Simulation summary

Nb [Im-3m], interstitial S at the 1/2⟨111⟩ edge dislocation, Burgers vector 1/2⟨111⟩, line along ⟨112⟩, glide plane (110), one defect per 8.0 Å of line by PBEsol (remark: the same calculation in r2SCAN missed its lab check in other metals) -> defect–dislocation binding energy, positive for attraction 1.36 eV